Calculated properties

r2SCAN ΔSCF on r2SCAN+rVV10 geometries run on bare a-InGaZnO4 surface, O atom (bonded to Ru, and to Ga of the surface) of intact adsorbed RuO4, adsorbed at an areal density of 0.86/nm² (remark: its lab check passed, but had no case like this; one small patch, and a learned potential made the glass) finished: initial-state contribution to the substrate-referenced oxygen 1s binding-energy shift = 1.81 eV
r2SCAN ΔSCF on r2SCAN+rVV10 geometries run on hydroxylated MgO(111) (13.1 bridging OH/nm²), O atom (bonded to O and 3 Mg of the surface) of reacted atomic O (turned into HO2 (with OH from the slab, on Mg)), adsorbed at an areal density of 1.09/nm² (remark: not checked against measurements; other products may be lower) finished: initial-state O 1s chemical shift referenced to O bonded to 2 H atoms in the free H2O molecule = -2.18 eV